Task: estimate the DFT (r2SCAN) result for Sc6Co3AsP2 in C2, monoclinic.
Answer: incompressibility 114 GPa

Task: estimate the DFT (LDA) result for Li2SrO2 in P-3m1, trigonal.
Answer: incompressibility 92 GPa

Q: What does hybrid DFT (HSE06) give for Cs2K2CdAsP in R3m, rhombohedral?
A: The incompressibility is 14 GPa.

Task: estimate the DFT (PBEsol) result for BaZn3Ga in I4mm, tetragonal.
Answer: incompressibility 53 GPa

Q: What does hybrid DFT (HSE06) give for Zn4Ge4TeSe3 in P3m1, trigonal (remark: doubtful: this method may have relaxed the cell to another structure than the given one)?
A: The incompressibility is 16 GPa.

Q: What does DFT (PBEsol) give for V5W4Ru in P4/mmm, tetragonal?
A: The incompressibility is 269 GPa.

Task: estimate the PET-OMat-S (machine-learned potential) result for BaAs2P in C2/m.
Answer: incompressibility 36 GPa

Q: What does DFT (r2SCAN) give for Ag2SiO3 in Pmmn, orthorhombic?
A: The incompressibility is 113 GPa.